According to transition-state theory on HSE06-D3(BJ)//r2SCAN+rVV10, the reaction O-[C3H9Si]* + Hf(NMe2)4 → O-Hf(NMe2)3* + [C3H9Si]NMe2 (Hf(NMe2)4 = tetrakis(dimethylamido)hafnium) at a full inhibitor layer of (dimethylamino)trimethylsilane (bound by SiMe3(NMe2) + H* → SiC3H9* + C2H7N; 2.3 per nm²), less one molecule per cell, on rutile SnO<sub>2</sub>(110) bearing 4.7 on-top (terminal) OH and 4.7 bridging OH per square nanometre (1.29 nm² slab cell, gas phase at 10 Pa) (remark: not checked against measurements; from a constrained structure, not a true saddle; other bonds change too; sensitive to the slab's thickness; with estimated vibrations) has a log10(net TOF / s⁻¹) at 150 °C, without competing reactions of -30.4, a log10(net TOF / s⁻¹) at 250 °C, without competing reactions of -25.6 and a log10(net TOF / s⁻¹) at 350 °C, without competing reactions of -22.3.
According to r2SCAN+rVV10, the reaction Ru(tmm)(CO)3 → Ru(CO)3* + tmm* (Ru(tmm)(CO)3 = tricarbonyl(trimethylenemethane)ruthenium) on bare Cu(110) slab (supercell area of 1.08 nm²) (remark: not checked against measurements) has an adsorbed-product state energy with respect to the isolated reactants (with annealing of the surface) of -3.29 eV.
According to transition-state theory on optB88-vdW//r2SCAN+rVV10, tricarbonyl(trimethylenemethane)ruthenium adsorbed on a full inhibitor layer of aniline (bound by aniline → C6H6N* + ½ H2; 3.5 per nm²), less one molecule per cell, on (2×1)-O/W(110) with 1/2 ML of O at 3-fold sites (1.70 nm² slab cell, gas phase at 10 Pa) (remark: not checked against measurements; with estimated vibrations) has a log10 of the equilibrium fractional coverage by the intact molecule at 250 °C, ignoring reactions of -3.6.
According to transition-state theory on rev-vdW-DF2//r2SCAN+rVV10, MoO2Cl2 adsorbed on a full inhibitor layer of aniline (bound by aniline + OH* → C6H6N* + H2O; 3.3 per nm²) on hexagonal La<sub>2</sub>O<sub>3</sub>(0001) surface with a hydroxyl density of 10.0 OH/nm² (1.20 nm² slab cell, gas phase at 10 Pa) (remark: not checked against measurements; the slab has a lower form; the surface has many forms, and lower ones may exist; with estimated vibrations) has a log10 of the equilibrium fractional coverage by the intact molecule at 400 °C, ignoring reactions of -8.5.
According to transition-state theory on optB88-vdW//r2SCAN+rVV10, the reaction C3H8N* + H2O → NMe3 + OH* at a full inhibitor layer of trimethylamine (bound by NMe3 → C3H8N* + ½ H2; 3.2 per nm²) on bare Ru(0001) slab (1.57 nm² slab cell, gas phase at 10 Pa) (remark: r2SCAN+rVV10 missed its lab check on layers' densities and losses; includes a rearrangement of the surface; the loss may only thin the layer) has a log10(net TOF / s⁻¹) at 150 °C, without competing reactions of -3.2, a log10(net TOF / s⁻¹) at 250 °C, without competing reactions of -2.3, a log10(net TOF / s⁻¹) at 350 °C, without competing reactions of -1.7 and a log10(net TOF / s⁻¹) at 450 °C, without competing reactions of -1.2.
According to transition-state theory on HSE06-D3(BJ)//r2SCAN+rVV10, (1-ethyl-1,4-cyclohexadiene)(ethylbenzene)ruthenium adsorbed on Si(100)-(2×1) with two Cl per dimer, one on each dimer atom (1.18 nm² slab cell, gas phase at 10 Pa) (remark: not checked against measurements; an electron probably moves on adsorption; crowded by its periodic images; its electronic state is in doubt) has a log10 of the equilibrium fractional coverage by the intact molecule at 250 °C, ignoring reactions of -7.9.
According to transition-state theory on optB88-vdW//r2SCAN+rVV10, the reaction [C4H9O3P]* + MoCl5 → Cl* + [C4H9O3P]MoCl4* at a full inhibitor layer of butylphosphonic acid (bound by BuPO3H2 → PC4H10O3* + H*; 2.8 per nm²), less one molecule per cell, on wz-CoO(0001) with 5.7 bridging OH nm⁻², as a model of the native oxide on cobalt (1.40 nm² slab cell, gas phase at 10 Pa) (remark: not checked against measurements; a lower path may exist; an electron may have moved between the precursor and the surface; from a constrained structure, not a true saddle; in the adsorbed product the ligand only bridges to the surface; its electronic state is in doubt; the product can fall back, so it assumes a further step that takes 1 s; the reference layer relaxed to a lower form; the top may be a constrained point on the way into the layer; this method nearly closes the oxide's gap; with estimated vibrations) has a log10(net TOF / s⁻¹) at 250 °C, without competing reactions of 0.7, a log10(net TOF / s⁻¹) at 400 °C, without competing reactions of 0.6 and a log10(net TOF / s⁻¹) at 550 °C, without competing reactions of -1.1.
According to r2SCAN+rVV10, the reaction MoO2Cl2 → MoO2Cl* + Cl* on bare β-Mo2N(001) (supercell area of 1.44 nm²) (remark: not checked against measurements; its electronic state is in doubt; r2SCAN+rVV10's magnetism here may be an artefact; the slab has a lower form) has a reaction energy from the separated reactants to the adsorbed products of -5.44 eV.
At the transition-state theory on r2SCAN+rVV10 level, the reaction O-H* + Ru(chd)(CO)3 → O-Ru(CO)3(chd·H)* (Ru(chd)(CO)3 = tricarbonyl(1,3-cyclohexadiene)ruthenium) on model Ru native oxide: disordered RuO<sub>2</sub> overlayer on Ru(0001), 3.8 OH per nm² (1.57 nm² slab cell, gas phase at 10 Pa) (remark: this method missed its lab check on sticking probabilities; a lower, reacted state exists; one patch of a glass that a learned potential made; other bonds change too; with estimated vibrations) shows a log10(ν / s⁻¹) of the reaction out of the adsorbed state at 250 °C of 11.7 and a log10 of the forward rate constant from the adsorbed state (s⁻¹) at 250 °C of 0.6.
According to transition-state theory on r2SCAN+rVV10, the reaction O-H* + ZnEt2 → O-ZnEt* + C2H6 (ZnEt2 = diethylzinc) at a full inhibitor layer of aniline (bound by aniline + OH* → C6H6N* + H2O; 4.2 per nm²), less one molecule per cell, on amorphous HfO<sub>2</sub> surface with an OH density of 6.7 nm⁻² (1.19 nm² slab cell, gas phase at 10 Pa) (remark: not checked against measurements; one patch of a glass that a learned potential made; with estimated vibrations) has a log10(net TOF / s⁻¹) at 150 °C, without competing reactions of 1.9, a log10(net TOF / s⁻¹) at 250 °C, without competing reactions of 1.3 and a log10(net TOF / s⁻¹) at 350 °C, without competing reactions of 0.9.
At the transition-state theory on rev-vdW-DF2//r2SCAN+rVV10 level, the reaction [CH3O3S]* + Ru(tmm)(CO)3 → [CH3O3S]Ru(tmm)(CO)2* + CO (Ru(tmm)(CO)3 = tricarbonyl(trimethylenemethane)ruthenium) at a full inhibitor layer of methanesulfonic acid (bound by MeSO3H → CH3SO3* + ½ H2; 5.6 per nm²) on clean TiN (100) facet (1.78 nm² slab cell, gas phase at 10 Pa) (remark: not checked against measurements; with estimated vibrations) shows a common logarithm of the rate coefficient for the reverse process (per second) at 250 °C of 8.2, an Arrhenius activation energy of the gaseous product's desorption step, 250 °C of 0.16 eV, a base-10 logarithm of the product desorption rate constant in s⁻¹ at 250 °C of 12.5 and a log10 of the reactive sticking probability at 250 °C of -21.5.
At the transition-state theory on optB88-vdW//r2SCAN+rVV10 level, bis(ethylcyclopentadienyl)ruthenium adsorbed on a full inhibitor layer of aniline (bound by aniline → C6H6N* + ½ H2; 4.3 per nm²) on clean NiAl (110) facet (supercell area of 0.92 nm²) (remark: not checked against measurements; with estimated vibrations) shows an Arrhenius activation energy E<sub>a</sub>,des for desorption of the intact molecule, T = 250 °C of 0.91 eV, a log10 of the rate coefficient for molecular desorption in s⁻¹ at 150 °C of 7.4, a log10 of the rate coefficient for molecular desorption in s⁻¹ at 250 °C of 9.5 and a log10 of the rate coefficient for molecular desorption in s⁻¹ at 350 °C of 10.9.
At the r2SCAN+rVV10 level, the reaction N-H* + Hf(OtBu)4 → N-Hf(OtBu)3* + tBuOH (Hf(OtBu)4 = tetrakis(tert-butoxo)hafnium) on amorphous Si3N4 with 4.3 F and 4.3 NH per nm² (1.16 nm² cell) (remark: this method missed its lab check on barriers; crowded by its periodic images; its edge-sharing tetrahedra may be unusually reactive; one patch of a glass that a learned potential made; the slab has a lower form) shows an activation energy E<sub>a</sub> referenced to the adsorbed state of 0.67 eV and a transition-state energy relative to the separated reactants of -0.58 eV.
At the transition-state theory on r2SCAN+rVV10 level, the reaction [C6H6N]* + MoO2Cl2 → Cl* + [C6H6N]MoO2Cl at a full inhibitor layer of aniline (bound by aniline + OH* → C6H6N* + H2O; 4.9 per nm²), less one molecule per cell, on hydroxylated wurtzite ZnO(0001) (5.6 bridging OH/nm²) (1.44 nm² slab cell, gas phase at 10 Pa) (remark: not checked against measurements; an unconfirmed saddle; the polar slab has an unscreened field; with estimated vibrations) shows a log10(net TOF / s⁻¹) at 250 °C, without competing reactions of 3.2, a log10(net TOF / s⁻¹) at 400 °C, without competing reactions of 2.2 and a log10(net TOF / s⁻¹) at 550 °C, without competing reactions of 1.5.
At the r2SCAN+rVV10 level, the reaction Ru(EtCp)(NC4H4) → C11H12NRu* + H* (by C-H scission; Ru(EtCp)(NC4H4) = (ethylcyclopentadienyl)(pyrrolyl)ruthenium) on bare Pt(111) slab (supercell area of 1.07 nm²) (remark: this method missed its lab check on barriers; its electronic state is in doubt) shows a transition-state energy relative to the separated reactants of -2.32 eV and a largest barrier from any local minimum along the path of 0.88 eV.
According to ωB97M-V//r2SCAN+rVV10, the reaction Si(OH)(OtBu)3 → C12H27O4Si* + H* (by O-H scission, and then H2O leaves to the gas; Si(OH)(OtBu)3 = tris(tert-butoxy)(hydroxy)silane) at a full inhibitor layer of (dimethylamino)trimethylsilane (bound by SiMe3(NMe2) + H* → SiC3H9* + C2H7N; 2.8 per nm²) on amorphous SiO<sub>2</sub> surface with an OH density of 4.1 nm⁻² (supercell area of 1.45 nm²) (remark: not checked against measurements; a higher saddle may lie on the way; an unconfirmed saddle; one patch of a glass that a learned potential made; the slab has a lower form) has a transition-state energy relative to the separated reactants of 1.73 eV, an activation energy E<sub>a</sub> referenced to the adsorbed state of 2.56 eV and an inhibitor-induced shift in transition-state energy (inhibited minus uninhibited surface, each at its best site) of 1.99 eV.
At the transition-state theory on rev-vdW-DF2//r2SCAN+rVV10 level, an inhibitor layer of 1-hexene (bound by BuCHCH2 → BuCHCH2*) on bare Mo(110) slab (A = 1.54 nm², θ = 0.7 molecules nm⁻²) (remark: r2SCAN+rVV10 missed its lab check on layers' densities and losses; another form of the layer is likelier) shows a log10 of the rate coefficient for molecular desorption in s⁻¹ at 150 °C of -6.9, a log10 of the rate coefficient for molecular desorption in s⁻¹ at 250 °C of -1.9, a log10 of the rate coefficient for molecular desorption in s⁻¹ at 350 °C of 1.5 and a log10 of the rate coefficient for molecular desorption in s⁻¹ at 450 °C of 3.9.
According to r2SCAN+rVV10, Mo(C6H6)2 adsorbed on amorphous MoO<sub>3</sub> with 4.1 × 10¹⁴ OH/cm² (model of Mo native oxide) (supercell area of 1.46 nm²) (remark: not checked against measurements; a structure isn't fully relaxed; one patch of a glass that a learned potential made) has an energy of molecular adsorption, with negative values meaning bound of -2.46 eV.
According to optB88-vdW//r2SCAN+rVV10, the reaction C4H10O3P* + H2 → BuPO3H2 + H* at a full inhibitor layer of butylphosphonic acid (bound by BuPO3H2 → PC4H10O3* + H*; 3.8 per nm²) on bare C54-TiSi2(001) (1.57 nm² cell) (remark: r2SCAN+rVV10 missed its lab check on layers' densities and losses; a higher saddle may lie on the way; the slab has a lower form) has an activation energy E<sub>a</sub> referenced to the adsorbed state of 0.84 eV and a transition-state energy relative to the separated reactants of 0.79 eV.
According to transition-state theory on ωB97M-V//r2SCAN+rVV10, the reaction O-[C3H9Si]* + InCp → O-In* + [C3H9Si]C5H5 (InCp = (cyclopentadienyl)indium) at a full inhibitor layer of (dimethylamino)trimethylsilane (bound by SiMe3(NMe2) + H* → SiC3H9* + C2H7N; 2.7 per nm²), less one molecule per cell, on amorphous Al2O3 with 7.2 OH per nm² (1.11 nm² cell, gas at 10 Pa) (remark: not checked against measurements; one patch of a glass that a learned potential made; the slab has a lower form; with estimated vibrations) has a log10(net TOF / s⁻¹) at 150 °C, without competing reactions of -18.4, a log10(net TOF / s⁻¹) at 250 °C, without competing reactions of -14.8 and a log10(net TOF / s⁻¹) at 350 °C, without competing reactions of -12.4.
At the transition-state theory on optB88-vdW//r2SCAN+rVV10 level, HfCl4 adsorbed on a full inhibitor layer of butylphosphonic acid (bound by BuPO3H2 + OH* → PC4H10O3* + H2O; 1.4 per nm²), less one molecule per cell, on amorphous WO<sub>3</sub> with 4.1 OH/nm² (model of the native oxide on W) (supercell area of 1.46 nm²) (remark: not checked against measurements; one patch of a glass that a learned potential made; with estimated vibrations) shows an Arrhenius activation energy E<sub>a</sub>,des for desorption of the intact molecule, T = 250 °C of 1.13 eV, a log10 of the rate coefficient for molecular desorption in s⁻¹ at 150 °C of 3.8, a log10 of the rate coefficient for molecular desorption in s⁻¹ at 250 °C of 6.4 and a log10 of the rate coefficient for molecular desorption in s⁻¹ at 350 °C of 8.1.
According to transition-state theory on rev-vdW-DF2//r2SCAN+rVV10, the reaction Ge-H* + MoOCl4 → Ge-MoOCl3* + HCl on Si-OH/Ge-H-terminated Si<sub>0.5</sub>Ge<sub>0.5</sub>(100), every dimer having OH on its Si and H on its Ge, on alternate sides of the row (1.22 nm² slab cell, gas phase at 10 Pa) (remark: this method missed its lab check on sticking probabilities; an electron probably moves on adsorption; one random arrangement of the alloy; with estimated vibrations) has a log10 of the forward rate constant from the adsorbed state (s⁻¹) at 250 °C of 4.2.
At the transition-state theory on ωB97M-V//r2SCAN+rVV10 level, the reaction O-H* + MoF6 → O-MoF5* + HF (with that O pulled off the surface in the product's settled form) on amorphous InGaZnO<sub>4</sub> surface with an OH density of 6.9 nm⁻² (1.16 nm² slab cell, gas phase at 10 Pa) (remark: r2SCAN+rVV10 missed its lab check on sticking probabilities; a lower, reacted state exists; one patch of a glass that a learned potential made; other bonds change too; the slab has a lower form; with estimated vibrations) shows a common logarithm of the rate coefficient for the reverse process (per second) at 250 °C of 7.8 and a log10 of the reactive sticking probability at 250 °C of 0.0.